DFT results

## As2SeSiY4 in I-4m2
r²SCAN results
density of states within about 0.4 eV of the Fermi level: 0.162 states/eV per atom

## Fe6GaGe in P-6m2, neutral Ge-on-Fe antisite (site 2 of 2), 24-atom cell
MS-B86bl results
density of states within about 0.4 eV of the Fermi level: 0.629 states/eV per atom
spin polarisation near the Fermi level: -22.81 %
net spin moment of the cell: 39.34 μB
largest spin moment on one atom: 2.425 μB

## BiAsS3 in Pnma, (010) surface, 3.8 Å film
HSE06 results
ionization potential: 6.09 eV

## ordered Ge0.4Si0.6 in Imma, V(Ge)^{0} (next to 2 Ge and 2 Si), 50-atom cell, Ge-rich growth conditions
PBEsol results
formation energy: 2.95 eV

## As2GaK2Li in Cmce, Zn(Ga), site fraction 1/4
r²SCAN+rVV10 results
substitution energy: 0.84 eV

## InSiS3 in P-31m, sheet, 2 layers
r²SCAN+D3(BJ) results
ionization potential: 6.51 eV

## Ge4NiPtZr2 in Pm, Ga(Ge) (next to 2 Ni and 1 Pt), site fraction 1/16
PBEsol results
density of states within about 0.4 eV of the Fermi level: 0.433 states/eV per atom

## TaRh in P4/nmm, (001) surface, 11.9 Å film
PBEsol+SOC results
density of states within about 0.2 eV of the Fermi level: 1.056 states/eV per atom